[r²SCAN+rVV10] clean InP(111)A-2×2, neutral Ga atom on In's site, 1.80 nm² cell: mean bond distance from Ga in the top atomic layer to neighbouring host atoms = 2.35 Å, ⟨d(Ga–host)⟩ for Ga in atomic layer 3 = 2.39 Å, average bond length between Ga and its host neighbors in the fifth atomic layer = 2.40 Å